Simulation summary

formula  symmetry  case  theory  HSE06 refractive index at 193 nm  birefringence at 193 nm from the HSE06 band structure
trigonal CoCrWO6 (cobalt chromium tungsten oxide)  P312, no. 149  wavelength: 193  DFT-HSE06  2.13  0.029
rhombohedral CoBO3  R-3c, no. 167  wavelength: 193  DFT-HSE06  2.30  0.067
cubic MnRh2O4 (manganese rhodium oxide)  Fd-3m, no. 227  wavelength: 193  DFT-HSE06  2.48  0.000
rhombohedral RuSi7 (ruthenium silicide)  R-3, no. 148  wavelength: 193  DFT-HSE06  1.46  0.063
LaAgO2  P2/c  wavelength: 193  DFT-HSE06  2.04  0.371
HfOS  P4/nmm  wavelength: 193  DFT-HSE06  2.83  0.225
rhombohedral bismuth iron chromium oxide  R3, no. 146  wavelength: 193  DFT-HSE06  2.74  0.003
monoclinic Li3LuAt6  C2/m, no. 12  wavelength: 193  DFT-HSE06  2.49  0.377
rhombohedral Bi2CrRhO6 (bismuth chromium rhodium oxide)  R3, no. 146  wavelength: 193  DFT-HSE06  2.82  0.034
tetragonal scandium niobate  I41/a, no. 88  wavelength: 193  DFT-HSE06  2.32  0.208
rhombohedral RbFeF6 (rubidium iron fluoride)  R-3, no. 148  wavelength: 193  DFT-HSE06  2.16  0.079
rhombohedral lanthanum cobaltite  -  wavelength: 193  DFT-HSE06  2.47  0.055
NaAgF4  I4/mcm  wavelength: 193  DFT-HSE06  1.19  0.392
monoclinic LaPdAuO4 (lanthanum palladium gold oxide)  C2/c, no. 15  wavelength: 193  DFT-HSE06  2.40  0.300
cubic tellurium dioxide  Fm-3m, no. 225  wavelength: 193  DFT-HSE06  2.50  0.000